DFT results

When orthorhombic CdNaAs in Pnma is calculated with r2SCAN, the shear modulus is 22.6 GPa, the Young's modulus is 58.0 GPa, the Poisson ratio is 0.28, the density is 5.14 g/cm³, the hydrostatic bulk modulus is 43.9 GPa and the universal anisotropy index is 0.42.
When monoclinic Au8AgMn2 in C2/m is calculated with r2SCAN, the shear modulus is 29.6 GPa, the Young's modulus is 82.7 GPa, the Poisson ratio is 0.40, the density is 15.8 g/cm³, the hydrostatic bulk modulus is 135 GPa and the universal anisotropy index is 0.71.
When Ga2(TeO3)3·3H2O in R3c is calculated with r2SCAN, the shear modulus is 27.9 GPa, the Young's modulus is 70.5 GPa, the Poisson ratio is 0.26, the density is 4.67 g/cm³, the hydrostatic bulk modulus is 49.8 GPa and the universal anisotropy index is 0.33.
We ran r2SCAN on La2AgF8 in C2/m and found that its shear modulus is 19.9 GPa, its Young's modulus is 50.4 GPa, its Poisson ratio is 0.27, its density is 4.90 g/cm³, its hydrostatic bulk modulus is 27.7 GPa and its universal anisotropy index is 5.8.
We ran r2SCAN on orthorhombic ZnNiV in Pmmn and found that its shear modulus is 58.9 GPa, its Young's modulus is 157 GPa, its Poisson ratio is 0.34, its density is 7.83 g/cm³, its hydrostatic bulk modulus is 157 GPa and its universal anisotropy index is 2.1.
When orthorhombic InAgCu2 in Imm2 is calculated with r2SCAN, the shear modulus is 27.1 GPa, the Young's modulus is 75.2 GPa, the Poisson ratio is 0.39, the density is 9.46 g/cm³, the hydrostatic bulk modulus is 113 GPa and the universal anisotropy index is 10.
We ran r2SCAN on Sn3O4 in Pbam and found that its shear modulus is 16.9 GPa, its Young's modulus is 44.6 GPa, its Poisson ratio is 0.32, its density is 6.03 g/cm³, its hydrostatic bulk modulus is 16.1 GPa and its universal anisotropy index is 18.
We ran r2SCAN+rVV10 on orthorhombic TlAuSb in Pna21 and found that its shear modulus is 18.5 GPa, its Young's modulus is 50.4 GPa, its Poisson ratio is 0.36, its density is 11.1 g/cm³, its hydrostatic bulk modulus is 61.9 GPa and its universal anisotropy index is 0.48.
We ran r2SCAN on monoclinic K2HAsO4·6H2O in Cc and found that its shear modulus is 8.7 GPa, its Young's modulus is 23.3 GPa, its Poisson ratio is 0.34, its density is 2.00 g/cm³, its hydrostatic bulk modulus is 24.5 GPa and its universal anisotropy index is 0.24.
When orthorhombic MoTaB3 in Cmcm is calculated with r2SCAN, the shear modulus is 219 GPa, the Young's modulus is 534 GPa, the Poisson ratio is 0.22, the density is 10.7 g/cm³, the hydrostatic bulk modulus is 317 GPa and the universal anisotropy index is 0.13.
We ran r2SCAN on orthorhombic AuCoTi3 in Cmcm and found that its shear modulus is 57.1 GPa, its Young's modulus is 150 GPa, its Poisson ratio is 0.32, its density is 8.55 g/cm³, its hydrostatic bulk modulus is 137 GPa and its universal anisotropy index is 0.74.
We ran r2SCAN on monoclinic PtNi2Ti3 in P2/m and found that its shear modulus is 57.5 GPa, its Young's modulus is 156 GPa, its Poisson ratio is 0.35, its density is 8.97 g/cm³, its hydrostatic bulk modulus is 177 GPa and its universal anisotropy index is 0.64.
When orthorhombic Sn2Zn3O7 in Cmc21 is calculated with r2SCAN, the shear modulus is 79.2 GPa, the Young's modulus is 208 GPa, the Poisson ratio is 0.31, the density is 6.82 g/cm³, the hydrostatic bulk modulus is 183 GPa and the universal anisotropy index is 0.07.
When trigonal Rh3ZrY2 in P-3m1 is calculated with r2SCAN, the shear modulus is 33.2 GPa, the Young's modulus is 91.9 GPa, the Poisson ratio is 0.38, the density is 8.33 g/cm³, the hydrostatic bulk modulus is 132 GPa and the universal anisotropy index is 0.22.
When monoclinic Au2Ca3Sr4 in C2/m is calculated with r2SCAN, the shear modulus is 9.0 GPa, the Young's modulus is 23.4 GPa, the Poisson ratio is 0.31, the density is 4.00 g/cm³, the hydrostatic bulk modulus is 20.2 GPa and the universal anisotropy index is 0.52.
When tetragonal ZnPdY2 in P4/mmm is calculated with r2SCAN, the shear modulus is 34.7 GPa, the Young's modulus is 90.9 GPa, the Poisson ratio is 0.31, the density is 6.60 g/cm³, the hydrostatic bulk modulus is 78.6 GPa and the universal anisotropy index is 0.06.